## (101) face of alpha-cristobalite SiO<sub>2</sub> carrying 4.9 hydroxyls per square nanometre as single silanols, surface O atom (bonded to Si, and to Hf of the adsorbate; 0.4 Å below the adsorbate-free surface's top heavy atom) beside the adsorbed product of the step Hf-O-H* + InMe3 → Hf-O-InMe2* + CH4 (earlier: HfCl4 binds at O-H and loses Cl as HCl, then H2O replaces the grafted group's Cl with OH, releasing HCl (three times)), coverage 0.61 per nm²
PBEsol ΔSCF on r2SCAN+rVV10 geometries results
remark: its lab check passed, but had no case like this; the product may have lower forms
O 1s core-level binding energy (CLBE, from the surface's pre-adsorption vacuum level, aligned to one measured peak): 537.14 eV
O 1s binding energy shift relative to the substrate peak: -0.80 eV